Calculated properties

* Zr6FeGa2 [P-62m], Ge substituting for Ga, 1 in 6: HSE06 energy of substitution -0.72 eV
* HgCuAgGeTe4 [No. 82], Sb on the Ge site, site fraction 1/4: PET-OMat-S (machine-learned potential) energy of substitution 0.55 eV
* Nb5S4 [No. 87], Cl on the S site, site fraction 1/12: r²SCAN energy of substitution 1.39 eV
* ordered GeS0.375Se0.5Te0.125 [No. 8], Br on the Se site (site 2 of 4), site fraction 1/12: HSE06 (remark: doubtful: it includes the strain energy of another functional's geometry) energy of substitution 0.82 eV
* ordered Hf0.5Zr1.5N [No. 38], S on the N site (next to 1 Hf and 5 Zr), site fraction 1/8: r²SCAN (remark: doubtful) energy of substitution 1.27 eV
* L10 NiFe [P4/mmm], W substituting for Fe, 1 in 16: LDA (remark: doubtful: it includes the strain energy of another functional's geometry) energy of substitution -0.12 eV
* In4PdSr [No. 11], Ag on the Pd site, site fraction 1/4: PBEsol (remark: doubtful) energy of substitution 1.03 eV
* MoTaS3Se [No. 156], Sb on the Se site (next to 3 Ta), site fraction 1/6: r²SCAN+D3(BJ)-ATM energy of substitution 2.11 eV
* GaIn2P2Sb [No. 8], Sn on the In site (next to 3 P and 1 Sb), site fraction 1/12: PBEsol+D3 (remark: doubtful: it includes the strain energy of another functional's geometry) energy of substitution 0.84 eV
* ordered In0.25Ga0.75As0.5Sb0.5 [No. 5], Ti on the In site, site fraction 1/4: r²SCAN+rVV10 (remark: doubtful: it includes the strain energy of another functional's geometry) energy of substitution 0.47 eV
* AlSb [F-43m], Hg substituting for Al, 1 in 27: AM05 (remark: doubtful: it includes the strain energy of another functional's geometry) energy of substitution 0.83 eV
* Zn2Cu2Sr3As4 [No. 164], Hg on the Cu site, site fraction 1/6: PET-OMat-S (machine-learned potential) energy of substitution 0.72 eV
* AlHg2CuTe4 [No. 31], Sn on the Al site, site fraction 1/4: WC (remark: doubtful: it includes the strain energy of another functional's geometry) energy of substitution 1.18 eV
* 2H-CuAlO2 [P63/mmc], Bi substituting for Cu, 1 in 8: r²SCAN energy of substitution 1.51 eV
* MnTa2S4Se2 [P3m1], V substituting for Ta (site 1 of 2), 1 in 8: PBEsol (remark: not the ground state; doubtful: it includes the strain energy of another functional's geometry) energy of substitution 0.67 eV
* AgY2NaSe4 [No. 10], Cd on the Ag site, site fraction 1/4: HSE06 (remark: doubtful: it includes the strain energy of another functional's geometry) energy of substitution 0.61 eV
* ZrBaO3 [No. 140], Bi on the Zr site, site fraction 1/8: WC (remark: doubtful: it includes the strain energy of another functional's geometry) energy of substitution 8.68 eV
* SrPt2B [P3212], Al substituting for B, 1 in 9: PET-OMat-S (machine-learned potential) energy of substitution -0.57 eV
* Ti4Nb4Si5Ge3 [Pm], Pb substituting for Si (site 3 of 5), 1 in 10: PBEsol energy of substitution 2.35 eV
* Bi3SbS3Te3 [No. 8], As on the S site (next to 3 Bi), site fraction 1/9: HSE06+D3(BJ) (remark: doubtful: it includes the strain energy of another functional's geometry) energy of substitution 1.45 eV
* Si3C [No. 187], N on the C site, site fraction 1/8: BEEF-vdW energy of substitution 0.19 eV
* SnTi2ZrS8 [No. 156], Cl on the S site (site 2 of 8), site fraction 1/24: rVV10 energy of substitution -0.47 eV
* ZnLaSi [No. 194], Li on the Zn site, site fraction 1/12: PBEsol energy of substitution 0.64 eV
* ZnAg2SiTe4 [No. 121], Sb on the Si site, site fraction 1/5: LDA (remark: doubtful: it includes the strain energy of another functional's geometry) energy of substitution 0.65 eV
* NaBC [No. 194], Si on the B site, site fraction 1/18: rev-vdW-DF2 (remark: doubtful: it includes the strain energy of another functional's geometry) energy of substitution 1.85 eV
* ordered AlP0.5As0.5 [No. 146], C on the P site (site 1 of 2), site fraction 1/8: HSE06 (remark: doubtful: it includes the strain energy of another functional's geometry) energy of substitution 2.79 eV
* Al3Pd3PtSi [No. 146], Ni on the Pt site, site fraction 1/4: rMS-RPBEl (remark: doubtful: it includes the strain energy of another functional's geometry) energy of substitution 0.91 eV
* Ba3Mg2Cu2Sb4 [P-3m1], P substituting for Sb (4-fold site), 1 in 16: r²SCAN energy of substitution -0.29 eV
* Ag3NaK2C6N6 [No. 162], B on the C site, site fraction 1/12: r²SCAN energy of substitution 2.30 eV
* FeSb4 [No. 5], Ru on the Fe site, site fraction 1/6: HSE06 energy of substitution -1.99 eV
* Rh7Sc4Ge6 [No. 229], Si on the Ge site, site fraction 1/12: r²SCAN energy of substitution -0.40 eV
* BiSn3Pd4Ba2 [No. 21], Sb on the Sn site (5-fold site), site fraction 1/9: r²SCAN energy of substitution -0.38 eV